Within r2SCAN, Cl substituting for Ir at the Σ3 (111)[1-10] symmetric tilt grain boundary in IrAl with the CsCl structure (most stable solute configuration, Γ = 1/0.62 atoms/nm²) is found to have a nearest Ir neighbor distance of the Cl solute of 2.26 Å, a nearest Al neighbor distance of the Cl solute of 2.31 Å, a Q_Bader(Cl solute) of -0.88 e and a Voronoi volume VV of solute Cl of 17.6 Å3.
orthorhombic RuB2 (space group Pmmn) was studied in optB88-vdW//rev-vdW-DF2 (remark: not checked against measurements; has imaginary modes), where its formation energy from the elements equals -0.25 eV per atom.
Within ωB97M-V//ωB97X-D3(BJ), gaseous MoMe (name: methylmolybdenum) is found to have a Mo 5s weight in the excess-electron MO of the relaxed anion of 82 %, a Mo 4d weight in the excess-electron MO of the relaxed anion of 5 %, a contribution from outside the free atoms' occupied shells to the extra electron's orbital in the optimised anion of 12 % and a root-mean-square (RMS) radius of the orbital occupied by the extra electron in the geometry-optimized anion of 3.0 Å.
Within r²SCAN+rVV10, SiI4 on unpassivated, bare Co(0001) (coverage 1.19 per nm², reacted: split into Si (on Co) and 4 × I (on Co), 4 I-Si bonds opened) (remark: this method missed its lab check) is found to have an adsorption energy with surface reaction, referenced to the gas-phase molecule (exothermic negative) of -6.05 eV.
Nb_Ag in Ag was studied in RPBE (remark: the same calculation in PBEsol missed its lab check), where its defect relaxation volume equals 0.4 Å3, its rate of change of formation energy with (111) in-plane biaxial tensile strain equals -2 meV/% and its formation energy change per unit tensile strain under [100] uniaxial stress equals 0 meV/%.
the tin–xenon neutral-atom pair in isolation (putative electronic ground state) was studied in scalar-relativistic r²SCAN, where its energy difference ΔE between the second-lowest and lowest electronic configurations found at a separation of 0.35 Å equals 0.64 eV, its energy difference ΔE between the second-lowest and lowest electronic configurations found at a separation of 0.45 Å equals 0.98 eV, its energy difference ΔE between the second-lowest and lowest electronic configurations found at a separation of 0.6 Å equals 0.28 eV, its energy difference ΔE between the second-lowest and lowest electronic configurations found at a separation of 0.7 Å equals 0.02 eV, its energy difference ΔE between the second-lowest and lowest electronic configurations found at a separation of 0.8 Å equals 0.07 eV and its energy difference ΔE between the second-lowest and lowest electronic configurations found at a separation of 0.9 Å equals 0.19 eV.
The etch step (*O)SiF3 + HF(g) + HF(g) → *OH + HF(g) + SiF4(g) (HF breaking the last Si-O back bond, with a second HF as the proton's relay; once the site has reacted with 1 HF) on α-quartz SiO2(0001) surface with 9.7 F atoms/nm² (supercell cross-section 1.44 nm²) was studied in HSE06-D3(BJ)//r²SCAN+rVV10 (remark: r2SCAN+rVV10 missed its lab check on barriers; a higher saddle may lie on the way; the saddle covers only a later part of the step; the saddle covers only part of the step), where its reverse activation energy relative to the adsorbed products equals 1.80 eV.
Within r2SCAN, an In atom (with a share of the trapped electrons; neighbours O at 2.07, 2.17 and 2.43 Å; nearest metal Zn at 2.87 Å; 2.94 Å from the defect) at an O vacancy holding one H (charge -1; as H on metal; the missing O was bonded to 1 In, 1 Ga and 2 Zn; nearest metals Ga at 1.9 Å, Zn at 2.4 Å, Zn at 2.5 Å, In at 2.9 Å and Ga at 3.4 Å) in amorphous InGaZnO4 generated with a cooling rate of 270 K/ps (remark: such values missed their lab check, which had only other elements; a learned potential made the glass; it may ionize in a larger cell; metals trap two of the electrons, and in HSE06 such forms are almost never as stable as charge +1) is found to have a ¹¹⁵In quadrupole coupling C_Q (eQV_zz/h) of -435 MHz and an asymmetry ηQ of the quadrupole coupling tensor of 0.84.
Within r²SCAN + a Boltzmann size-effect model, fluorite-type PtAl2 ((001) single crystal, transport along [110], fully diffuse surface scattering (p = 0)) (remark: not checked against measurements; its bulk resistivity comes from a calculation that missed its lab check) is found to have a 295 K resistivity of a square nanowire, 5 nm × 5 nm cross-section of 23.8 μΩ-cm, a 295 K resistivity of a square nanowire, 10 nm × 10 nm cross-section of 15.0 μΩ-cm and a 295 K resistivity of a square nanowire, 20 nm × 20 nm cross-section of 10.7 μΩ-cm.
Within r²SCAN+rVV10, a gain peak (mostly the symmetric C-H stretch of CH3 bonded to O; the higher in wavenumber of 2 such) in the infrared difference spectrum (after less before, reacting groups only, field normal to the surface, 20 cm-1 line width) of the step O-H* + Hf(OMe)4 → O-Hf(OMe)3* + MeOH on hydroxylated m-HfO2(-111) surface (OH coverage: 2.3 nm⁻² terminal, 2.3 nm⁻² bridging) (supercell cross-section 1.3 nm²) (remark: not checked against measurements; the product may have lower forms) is found to have an IR intensity gained per cell (single-line equivalent at equal height) of 39 km/mol.
the gas-phase reaction [AlMe2F]2 → 2 AlMe2F was studied in a collision-limit estimate on r²SCAN-D4//PBE0-D3(BJ) (remark: not checked against measurements), where its log₁₀ of the upper-bound high-pressure-limit rate coefficient in s⁻¹ at 200 °C equals -0.2, its log₁₀ of the upper-bound high-pressure-limit rate coefficient in s⁻¹ at 300 °C equals 3.4 and its log₁₀ of the upper-bound high-pressure-limit rate coefficient in s⁻¹ at 400 °C equals 5.9.
An ordered monolayer of the amine C12H27N (R-NH2 → RNH2*, R = dodecyl) on bare TiN(100) was studied in rev-vdW-DF2 (remark: this kind of calculation missed its lab check), where its surface coverage that minimizes the energy per molecule (out of 3.2, 3.74 and 4.48) equals 3.20 molecules/nm².